First-principles data

Q: What does GGA-PBEsol give for randomly placed Pt atoms on Ti sites in TiSi2 in Fddd (11.9 per 100 lattice sites, or 36% of the Ti sites) (remark: many defects may have changed form on relaxing; a cell changed shape, which a film might not allow)?
A: The typical Pt–Pt nearest-neighbor distance is 3.68 angstrom, the typical separation of Pt from its nearest Ti neighbour is 2.97 angstrom, the typical separation of Pt from its nearest Si neighbour is 2.44 angstrom, the typical Ti–Ti nearest-neighbor distance is 3.16 angstrom, the typical separation of Ti from its nearest Si neighbour is 2.53 angstrom and the typical Si–Si nearest-neighbor distance is 2.47 angstrom.

Task: estimate the TASK on r2SCAN+rVV10 geometries result for a wurtzite AlN(0001) capacitor with short-circuited Pt(111) electrodes (8 cation planes thick, fcc Pt strained to fit the film, abrupt single-domain model, with 1 N removed and 1 O added for each outermost cation at its top interface, at the bottom electrode) (remark: the same calculation in r2SCAN+rVV10 missed its lab check; an electrode reconstructed; includes any change in the interface's bonding).
Answer: change in electron barrier height on polarisation reversal (pointing away from the electrode minus towards it) -0.11 eV

Q: What does harmonic transition-state theory on optB88-vdW//rev-vdW-DF2 give for the step HI* + F* → HF* + I* on Rh(111) with a preadsorbed F coverage of 11.9 nm⁻² (1.01 nm² cell) (remark: the same calculation in rev-vdW-DF2 missed its lab check on clean surfaces' barriers; an adsorbed state may be short-lived; the path may rise further; only an estimate, as no saddle converged)?
A: The log10 of the backward rate constant in site⁻¹ s⁻¹ at 300 °C and unit coverages is -10.1.

Q: What does HSE06-D3(BJ)//r2SCAN+rVV10 give for the etch step (*Ge)GeBr3 + F(g) → *Ge• + GeBr3F(g) (F• breaking the last Ge-Ge back bond; once the site has reacted with 2 Br2) on Ge(100)-(2×1) surface with every surface dimer terminated by one Br per atom (1.28 nm² cell) (remark: this method missed its lab check on barriers; includes the strain of a crowded layer; other bonds change too; semilocal DFT tends to lower or remove radicals' barriers)?
A: The activation energy of the reverse reaction, measured from the adsorbed products is 4.71 eV and the largest cumulative energy rise from any state to a later one on the reaction and desorption pathway is 0.56 eV.

Q: What does r²SCAN give for an O atom (bonded to 3 In and 1 Zn; 2.84 Å from the defect) at interstitial H (charge -1; as a hydroxyl; nearest metals In at 2.5 Å, Zn at 2.5 Å, In at 2.6 Å, In at 2.7 Å and In at 3.0 Å) in a-In-Zn-O (cation ratio In:Zn = 2:1) (remark: not checked against measurements; a learned potential made the glass; it may ionize in a larger cell; metals trap two of the electrons, and in HSE06 such forms are almost never as stable as charge +1; without the cell's charged background, about 0.2 eV higher per unit of positive charge; with the core hole its sign may differ)?
A: The O 1s binding energy shift without final-state effects, relative to the O average in the defect-free film is -0.33 eV and the initial-state contribution to the O 1s binding energy shift, referenced to the same atom with no defect present is -0.05 eV.

Q: What does rev-vdW-DF2 give for atomic I adsorbed on Si-terminated CoSi2(111) precovered with 3.6 CO per nm² (1.12 nm² cell) (remark: this method missed its lab check on clean surfaces)?
A: The adsorbate binding energy (negative = attractive) is -2.29 eV and the ΔE_ads relative to the clean surface (positive = weaker adsorption) is 0.23 eV.

Task: estimate the GGA-PBEsol result for monoclinic P21/c HfO2 with 6.25% cation-site Y doping and 1.56% of O sites vacant for charge compensation (clamped to the polar phase's (001) plane at -3% biaxial strain, in its own lowest orientation, one quasi-random Hf30Y2O63 cell) (remark: not checked against measurements).
Answer: calculated band gap (counting any defect levels) 3.5 eV

Q: What does r2SCAN with a full core hole give for an O atom (neighbours Ga at 1.82 Å (which has 4 O), Ga at 1.93 Å (5 O), Ga at 2.01 Å (5 O)) in a-In-Ga-O (cation ratio In:Ga = 1:2) (defect-free, quenched sample 5, 1 eV broadening, energy scale calibrated to ZnO's measured peak) (remark: not checked against measurements; a learned potential made the glass)?
A: The O K-edge absorption cross section at the 1st of 2 peaks is 1.26 Mb and the O K-edge absorption cross section at the 2nd of 2 peaks is 0.73 Mb.

Task: estimate the ωB97X-D3(BJ) result for the product complex of the gas-phase abstraction MoBr4 + SiCl3 → MoBr3 + SiBrCl3 (quartet).
Answer: length of the Mo–Br bond that is cleaved in the reaction 2.77 angstrom, bond order (Mayer) of the Mo–Br bond broken on going from reactants to products 0.34, Si–Br distance (bond formed in the reaction) 2.21 angstrom and Mayer bond index of the Si-Br bond that the reaction creates 1.09

Q: What does optB88-vdW//rev-vdW-DF2 give for adsorbed H atom on the (0001) surface of Ru precovered with 1.9 CF3C(O)CHC(O)CF3 per nm² (1.59 nm² cell, hfac: hexafluoroacetylacetonate) (remark: the same calculation in rev-vdW-DF2 missed its lab check on clean surfaces)?
A: The formation energy referenced to gas-phase H2 is -0.60 eV.

Task: estimate the HSE result for a Ga atom (bonded to 3 O at 1.78 to 1.89 Å and 1 N at 1.96 Å; bonded to the added N; 4.2 Å into the amorphous InGaZnO4 from the interface) at an O vacancy with added N (charge +4; spin moment 1 μB; 3.4 Å into the amorphous InGaZnO4 from the interface) in a stack of amorphous Al2O3 on amorphous InGaZnO4 (remark: one small model of the interface; includes a wider rearrangement of the stack; an unsure alignment; atoms move off their sites; the defect has rebonded away from its first site).
Answer: ground-state Ga partial charge from intrinsic atomic orbitals 0.98 e

Task: estimate the BEEF-vdW on rescaled rev-vdW-DF2 geometries result for Al/Ir-terminated IrAl(110) with F in a subsurface interstitial position (the most weakly bound atom of an adsorbed layer of 5.9 F atoms/nm² (3 per cell), with the others left on the surface, most stable site 2.15 to 4.3 Å deep) (remark: the same calculation in rev-vdW-DF2 missed its lab check on pure metals; a whole plane shifted sideways, so it may depend on the slab's size; metastable, as a structure with a displaced host atom lies over 1 eV lower).
Answer: energy relative to adsorbed F 5.26 eV

Task: estimate the HSE06 (partly with r2SCAN force constants) + T-matrix result for interstitial Ta in wurtzite AlN in P63mc (charge +5) (remark: not checked against measurements; the defect's scattering is probably a little low; a charged defect's resonance can depend on the cell's size).
Answer: lowest phonon scattering resonance frequency (sharp or broad) from phase-shift analysis 2.7 THz

Task: estimate the r2SCAN ΔSCF on r2SCAN+rVV10 geometries result for a surface C atom (bonded to 3 C, and to O of the adsorbate; 0.1 Å above the adsorbate-free surface's top heavy atom) beside reacted MeOH (split into CH3O (on C) and H (on C)) on clean diamond(100) in the symmetric-dimer (2×1) structure (coverage 0.99 per nm²) (remark: other products may be lower).
Answer: BE(C 1s) relative to E_vac of the surface prior to adsorption (single-line experimental calibration) 291.98 eV, C 1s core-level shift with respect to the substrate line 1.02 eV, initial-state component of the C 1s binding energy shift with respect to the substrate line 0.88 eV and ΔBE_final(C 1s) vs. substrate peak 0.14 eV

Task: estimate the transition-state theory on PBEsol with r2SCAN+rVV10's prefactor result for a single Co adatom on Cu(100) with Ga in a quarter of its top layer (remark: not checked against measurements; the added element's arrangement is assumed).
Answer: rate constant k_hop(25 °C) per path, easiest direction 0.050 s⁻¹, rate constant k_hop(100 °C) per path, easiest direction 31 s⁻¹, rate constant k_hop(250 °C) per path, easiest direction 47000 s⁻¹ and rate constant k_hop(400 °C) per path, easiest direction 2.7e+06 s⁻¹

Q: What does r2SCAN on r2SCAN+rVV10 geometries give for a Cl atom (in Cl4Ta; bonded to Ta, and to 2 Co of the surface; one of 2 alike) of the adsorbed product of the step TaCl5 → TaCl4* + Cl* on clean Co(0001) (coverage 1.19 per nm²) (remark: the product may have lower forms)?
A: The net Bader charge of the chlorine atom in the ground state is -0.58 e, the net Bader charge of the core-ionized chlorine atom, core-hole charge included is -0.04 e, the increase in the adsorbate's Bader electron population with the core hole (an overestimate of the charge transfer) is 0.70 and the range of initial-state Cl 2p3/2 core-level shifts among like atoms (max − min) is 0.11 eV.

Q: What does r²SCAN give for B substituting for Si at the Σ9 (221)[1-10] symmetric tilt grain boundary in diamond-cubic Si (substituting for Si 1.6 Å from the boundary plane, charge -1, one solute atom per 1.33 nm²) (remark: not checked against measurements; no finite-size charge correction)?
A: The ΔE_seg (bulk Si substitutional reference, negative = exothermic segregation) is -0.17 eV.

Q: What does ωB97M-V//ωB97X-D3(BJ) give for the gas-phase protolysis AlCl3 + PH3 → Al(PH2)Cl2 + HCl (remark: this method missed its lab check on activation energies; the saddle lies below the separated products)?
A: The enthalpy of activation at 298 K (singlet pathway, from separated reactants) is 93.5 kJ/mol.

Q: What does PBEsol on HSE06 geometries give for Tc at the Si position in beta-Si3N4 in P6_3/m, #176 (charge +1, spin 1, about Cs symmetry)?
A: The spin population summed over all N atoms is 0.64 electrons, the spin population summed over all Si atoms is 0.12 electrons and the spin population summed over all Tc atoms is 1.24 electrons.

Task: estimate the HISS result for Ga on the Zn site next to Zn on the Ga site in ZnGaInO4 in P2/m, #10 (with its cations ordered, net spin 1 μB at charge +1 and 0 μB at charge 0, in a metastable form at charge +1) (remark: from an extrapolated curve; such barriers missed their lab check, and real ones can be far lower).
Answer: ΔEb for e⁻ capture (Marcus), initial charge state +1 0.94 eV, classical barrier to hole trapping by the defect in charge state 0, from configuration-coordinate curves 0.05 eV and Marcus barrier for hole capture in charge state 0 0.07 eV

Task: estimate the r²SCAN result for a Zn atom (bonded to 4 O; 3.55 Å from the defect) at an O vacancy with one H 3.6 Å away (charge -1; as H on metal; the missing O was bonded to 1 In, 2 Ga and 1 Zn; the metals nearest to the vacant site are Ga at 1.3 Å, In at 1.7 Å, Zn at 2.7 Å, Ga at 3.1 Å and Zn at 3.3 Å) in amorphous InGaZnO_x (In/Ga/Zn molar ratio 2/1/3) (remark: such values missed their lab check; a learned potential made the glass; metals trap two of the electrons, and in HSE06 such forms are almost never as stable as charge +1; the sign means little, as η is near 1).
Answer: ⁶⁷Zn C_Q 12.5 MHz and electric-field-gradient (EFG) asymmetry η 0.91

Task: estimate the HSE06-D3(BJ) on r2SCAN+rVV10 geometries result for a single F atom on free-standing graphene with a six-atom, one-ring hole whose 6 edge atoms are each terminated by one H (remark: barely checked against measurements).
Answer: energy relative to an adatom on the pristine sheet, at its deepest site -1.22 eV

Task: estimate the RPBE ΔSCF on r2SCAN+rVV10 geometries result for an O atom (bonded to C and Hf, and to Mo of the surface; one of 3 alike) of intact adsorbed Hf(OiPr)4 on clean Mo(110) (coverage 0.65 per nm²) (remark: not checked against measurements).
Answer: core-level O 1s binding-energy shift (relative to O bonded to C and Hf in gaseous Hf(OiPr)4, after adding the adsorbate-free surface's work function) -0.49 eV

Task: estimate the r2SCAN+rVV10 result for a 4-atom Bi cluster on bare WC(0001), ending in W (lowest flat-lying form).
Answer: minimum Bi-Bi interatomic distance in the cluster 3.58 angstrom, minimum distance to surface W atoms 2.82 angstrom, net Bader charge of the cluster -0.78 e, net Hirshfeld spin moment of the cluster 0.0 μ_B and adhesion energy of the cluster to the support, without cluster relaxation energy (positive = attractive) 14.49 eV